{"compound": "Sr3LaSc8O16", "space_group": "Pm", "method": "r²SCAN", "ρ [g/cm3]": 4.82, "energy relative to competing phases [meV/atom]": 20, "crystal binding energy relative to isolated atoms [eV per atom]": 6.74, "total DOS at the Fermi energy [per eV per atom]": 0.09}
{"compound": "BaPdSi", "space_group": "P-6m2", "method": "r2SCAN+rVV10", "ρ [g/cm3]": 5.88, "energy relative to competing phases [meV/atom]": 170, "crystal binding energy relative to isolated atoms [eV per atom]": 4.46, "total DOS at the Fermi energy [per eV per atom]": 0.75}
{"compound": "TlZnO(AsO4)", "space_group": "Pnnm", "method": "r²SCAN", "ρ [g/cm3]": 5.88, "energy relative to competing phases [meV/atom]": 59, "crystal binding energy relative to isolated atoms [eV per atom]": 3.79}
{"compound": "Ba5Nb3O13", "space_group": "P6_3/m", "method": "r²SCAN", "ρ [g/cm3]": 4.81, "energy relative to competing phases [meV/atom]": 70, "crystal binding energy relative to isolated atoms [eV per atom]": 6.20}
{"compound": "Al6F19", "space_group": "P1", "method": "r²SCAN", "ρ [g/cm3]": 3.08, "energy relative to competing phases [meV/atom]": 51, "crystal binding energy relative to isolated atoms [eV per atom]": 5.18}
{"compound": "Mg3Sc6Zr2Te14Se2", "space_group": "R3m", "method": "r2SCAN+rVV10", "ρ [g/cm3]": 4.92, "energy relative to competing phases [meV/atom]": 35, "crystal binding energy relative to isolated atoms [eV per atom]": 4.35}
{"compound": "ThFe2Si", "space_group": "Cmcm", "method": "r2SCAN+rVV10", "ρ [g/cm3]": 8.97, "energy relative to competing phases [meV/atom]": 142, "crystal binding energy relative to isolated atoms [eV per atom]": 5.49, "total DOS at the Fermi energy [per eV per atom]": 0.48}
{"compound": "NaLiSn2N2", "space_group": "Cm", "method": "r2SCAN+rVV10", "ρ [g/cm3]": 4.99, "energy relative to competing phases [meV/atom]": 35, "crystal binding energy relative to isolated atoms [eV per atom]": 3.46}